C40 CrSi2 (space group P6222), +1% uniaxial strain along [11-20] by PET-MAD-S 1.6 (machine-learned potential) => energy relative to the unstrained cell 1.286 meV/atom, uniaxial stress, positive in tension 3.531 GPa